At the LDA level, tetragonal ScAgTe2(001) in P-42_1m (18.2 Å film) shows an ionization energy of 5.1 eV. According to r²SCAN, Mn substituting for Ti (site 1 of 2) in Ti3Pt2PdZn2Al in Amm2 (16.7% Mn) (remark: doubtful: the cells may be in different spin or electronic states, so their differences needn't come from the stated change) has a density of states within about 0.4 eV of the Fermi level of 0.540 states/eV per atom. At the r²SCAN+rVV10 level, a neutral silver-on-indium antisite defect (Ag_In) in hexagonal Pd2Au3AgIn3 in P-62m (27-atom cell, from the pure elements) shows a formation energy of 0.2 eV. According to GGA-PBEsol, the (100) surface of CaFeO3 in Pnma (7.9 Å film) has a work function of 5.5 eV. According to DD-RSH-CAM, tetragonal LaGe2TaO8 in I-4 has a calculated widest gap near the Fermi level of 6.060 eV and a calculated gap between filled and empty levels of 6.060 eV. At the HSE level, Cl substituting for Se in Ba2SeTe in Pmmn (1 in 8) (remark: doubtful: it includes the strain energy of another functional's geometry) shows a substitution energy of 0.3 eV. At the r²SCAN level, tetragonal Ga2GeBi(110) in I-42d (8.5 Å film) shows a density of states within about 0.2 eV of the Fermi level of 0.128 states/eV per atom. According to r²SCAN, a (100)-oriented film of ZrPd2Cu (about 8 Å thick ({110} on the underlying tetragonal axes)) has a work function of 4.2 eV. According to GGA-PBEsol, orthorhombic Rh3Ru4Ti in Pmm2 has a volume of 14 Å³ per atom. At the HSE level, a neutral missing zirconium atom (v_Zr) (site 2 of 2) in orthorhombic Zr2TiSiO8 in Cmm2 (48-atom cell) shows a calculated widest gap near the Fermi level of 1.491 eV, a calculated gap between filled and empty levels of 0.482 eV and a largest spin moment on one atom of 0.747 μB. According to LDA (VWN), cubic V3Ni in Pm-3n has a density of states within about 0.4 eV of the Fermi level of 1.348 states/eV per atom. At the SCAN+rVV10 level, tetragonal RhAl4Ge in I4_1/amd shows a calculated band gap of 0.0 eV.